DFT results

[r2SCAN+rVV10] Sr2La4P3O2 in I4/mmm: Im ε_inter at ħω = 3 eV = 8.2, Im ε_inter at ħω = 5 eV = 5.5
[r²SCAN] Ir9Ti2Sc in P4/mmm: Im ε_inter at ħω = 0.5 eV = 61, Im ε_inter at ħω = 0.75 eV = 43, Im ε_inter at ħω = 1 eV = 37, Im ε_inter at ħω = 1.25 eV = 43, Im ε_inter at ħω = 1.5 eV = 23, Im ε_inter at ħω = 2 eV = 29
[r²SCAN] BaSr3Au3 in Cmcm: Im ε_inter at ħω = 3 eV = 1.5, Im ε_inter at ħω = 5 eV = 4.3
[r²SCAN] In6YLa in P-6m2: Im ε_inter at ħω = 0.5 eV = 84, Im ε_inter at ħω = 0.75 eV = 59, Im ε_inter at ħω = 1 eV = 64, Im ε_inter at ħω = 1.25 eV = 57, Im ε_inter at ħω = 1.5 eV = 47, Im ε_inter at ħω = 2 eV = 26
[r²SCAN] In3Au3AgPd2 in P-62m: Im ε_inter at ħω = 3 eV = 9.9, Im ε_inter at ħω = 5 eV = 5.6
[r2SCAN+rVV10] Bi2ZnCa in P4/nmm: Im ε_inter at ħω = 0.5 eV = 31, Im ε_inter at ħω = 0.75 eV = 13, Im ε_inter at ħω = 1 eV = 6.4, Im ε_inter at ħω = 1.25 eV = 5.5, Im ε_inter at ħω = 1.5 eV = 8.2, Im ε_inter at ħω = 2 eV = 13
[r²SCAN] AgCu2Mg8 in C2/m: Im ε_inter at ħω = 3 eV = 4.6, Im ε_inter at ħω = 5 eV = 1.5
[r²SCAN] PdIr2La4 in C2/m: Im ε_inter at ħω = 0.5 eV = 31, Im ε_inter at ħω = 0.75 eV = 26, Im ε_inter at ħω = 1 eV = 28, Im ε_inter at ħω = 1.25 eV = 24, Im ε_inter at ħω = 1.5 eV = 19, Im ε_inter at ħω = 2 eV = 12
[r²SCAN] Ga5Rh2Ba in Immm: Im ε_inter at ħω = 0.5 eV = 60, Im ε_inter at ħω = 0.75 eV = 39, Im ε_inter at ħω = 1 eV = 33, Im ε_inter at ħω = 1.25 eV = 26, Im ε_inter at ħω = 1.5 eV = 24, Im ε_inter at ħω = 2 eV = 14
[r²SCAN] Cu2PrSi2 in I4/mmm: Im ε_inter at ħω = 3 eV = 13, Im ε_inter at ħω = 5 eV = 9.4
[r2SCAN+rVV10] La6BiAs2Se3 in C2/m: Im ε_inter at ħω = 3 eV = 6.2, Im ε_inter at ħω = 5 eV = 7.7
[r2SCAN+rVV10] Mg3In4Bi5 in C2/m: Im ε_inter at ħω = 0.5 eV = 82, Im ε_inter at ħω = 0.75 eV = 63, Im ε_inter at ħω = 1 eV = 49, Im ε_inter at ħω = 1.25 eV = 45, Im ε_inter at ħω = 1.5 eV = 39, Im ε_inter at ħω = 2 eV = 28
[r²SCAN] Pd3CdH in Pm-3m: Im ε_inter at ħω = 3 eV = 8.9, Im ε_inter at ħω = 5 eV = 3.5
[r²SCAN] Ir7Zr in Fm-3m: Im ε_inter at ħω = 0.5 eV = 92, Im ε_inter at ħω = 0.75 eV = 87, Im ε_inter at ħω = 1 eV = 44, Im ε_inter at ħω = 1.25 eV = 44, Im ε_inter at ħω = 1.5 eV = 39, Im ε_inter at ħω = 2 eV = 30
[r²SCAN] In2Au6Sb in P-3m1: Im ε_inter at ħω = 0.5 eV = 119, Im ε_inter at ħω = 0.75 eV = 51, Im ε_inter at ħω = 1 eV = 33, Im ε_inter at ħω = 1.25 eV = 25, Im ε_inter at ħω = 1.5 eV = 22, Im ε_inter at ħω = 2 eV = 17
[r²SCAN] BiAu6PtBa2 in C2/m: Im ε_inter at ħω = 0.5 eV = 56, Im ε_inter at ħω = 0.75 eV = 46, Im ε_inter at ħω = 1 eV = 31, Im ε_inter at ħω = 1.25 eV = 29, Im ε_inter at ħω = 1.5 eV = 25, Im ε_inter at ħω = 2 eV = 16